DFT results

1. Ta at the coincidence interface of Ru(0001) with Ti-terminated TiN(111), most stable site, one solute atom per 1.01 nm², matched at 16:13 surface cells, rotated by 13.9°, TiN strained by 0.3% and 0.3%: r²SCAN (remark: an idealized interface, with no sites tried inside the TiN) minimum Ta-Ru distance from the solute 2.61 angstrom, Bader partial charge of the Ta impurity atom 1.41 e, magnetic moment of the Ta solute (Hirshfeld) 0.00 μB, Voronoi cell volume of the Ta solute 14.1 Å^3